Computed values

Within r2SCAN, with faces that a learned potential relaxed and DFT didn't, BiCsO$_3$ (P6$_3$/mmc, hexagonal) is found to have an E$_{form}$ of a 5 nm particle from MLFF-relaxed slabs not re-relaxed in DFT of -1.075 eV/atom.